Crystal & System & Theory & Nearest-neighbour distance d$_{NN}$ of Cu (neighbour: N), charge +2 [Å] & Nearest-neighbour distance d$_{NN}$ of Cu (neighbour: N), charge +1 [Å] & Nearest-neighbour distance d$_{NN}$ of Cu (neighbour: B), charge -1 [Å] \\
\hline
cubic boron nitride & Cu at an interstitial site & DD-RSH-CAM & 1.71 & 1.76 & 1.71 \\